Simulation summary

Co$_{2}$Sr$_{2}$As$_{2}$N [C2/m]
functional: r²SCAN
electrons per atom (filled shells, N 2p): 4.4
band centre from the Fermi level (filled shells, N 2p): -4.55 eV

Ag$_{3}$YbP$_{2}$S$_{8}$ [C2/c]
functional: r²SCAN
electrons per atom (filled shells, S 3p): 4.6
band centre from the Fermi level (filled shells, S 3p): -2.90 eV

PdLa$_{3}$Si$_{2}$ [Pnma]
functional: r²SCAN
electrons per atom (filled shells, La 5d): 2.0
band centre from the Fermi level (filled shells, La 5d): -1.97 eV
electrons per atom (filled shells, La 4f): 0.2
band centre from the Fermi level (filled shells, La 4f): -1.50 eV
electrons per atom (filled shells, Pd 4d): 9.2
band centre from the Fermi level (filled shells, Pd 4d): -3.65 eV

Mn3Al9Ge [P63/mmc]
functional: r²SCAN
electrons per atom (filled shells, Mn 3d): 6.1
band centre from the Fermi level (filled shells, Mn 3d): -2.21 eV
electrons per atom (filled shells, Al 3p): 2.2
band centre from the Fermi level (filled shells, Al 3p): -4.26 eV
electrons per atom (filled shells, Ge 4s): 1.3
band centre from the Fermi level (filled shells, Ge 4s): -10.03 eV

LaPtAg [Pnma]
functional: r²SCAN
electrons per atom (filled shells, Ag 4d): 9.8
band centre from the Fermi level (filled shells, Ag 4d): -4.90 eV

Mg$_{5}$Sc$_{4}$La [P4/mmm]
functional: r²SCAN
electrons per atom (filled shells, La 5d): 2.8
band centre from the Fermi level (filled shells, La 5d): -1.08 eV
electrons per atom (filled shells, La 4f): 0.1
band centre from the Fermi level (filled shells, La 4f): -0.62 eV
electrons per atom (filled shells, Sc 3d): 2.1
band centre from the Fermi level (filled shells, Sc 3d): -0.88 eV

AlCoLa [Pnma]
functional: r²SCAN
electrons per atom (filled shells, Al 3p): 2.1
band centre from the Fermi level (filled shells, Al 3p): -2.60 eV

ordered ZnSe$_{0.875}$S$_{0.125}$ [F$\bar{4}$3m]
functional: r²SCAN
electrons per atom (filled shells, Zn 3d): 10
band centre from the valence band top (filled shells, Zn 3d): -6.40 eV
electrons per atom (filled shells, Se 4p): 5.2
band centre from the valence band top (filled shells, Se 4p): -2.46 eV
electrons per atom (filled shells, S 3p): 5.2
band centre from the valence band top (filled shells, S 3p): -2.95 eV